## antiperovskite Sr3SnO (Pm-3m), electrons
HSE06+SOC results
maximum power factor divided by relaxation time at room temperature with a Seebeck coefficient magnitude of at least 100 μV/K: 2.9 ×10¹⁰ W/(m K² s)
maximum power factor divided by relaxation time at 600 K with a Seebeck coefficient magnitude of at least 100 μV/K: 9.6 ×10¹⁰ W/(m K² s)